Calculated properties

| Compound | Symmetry | Case | expt. | Functional | Remark | Static ε$_{r}$ |
|---|---|---|---|---|---|---|
| ZnCaO$_{2}$ | P3m1 | (11$\bar{2}$0) in-plane biaxial strain of -4.5% | - | DFT-LDA | - | 10.0 |
| Al$_{2}$GaScN$_{4}$ | Pm | (001) biaxial strain, ε$_{∥}$ = +1.6%, ε$_{⊥}$ = 0 | - | DFT (PBE) | - | 11.2 |
| B1 AlN | - | - | AlN (2H, P63mc): static permittivity 8.5 | DFT (PBE) | - | 18.7 |
| ordered Sc$_{0.5}$Al$_{0.5}$N | P4/mmm | (001) in-plane biaxial strain of -1% | - | DFT (PBE) | doubtful | 334.1 |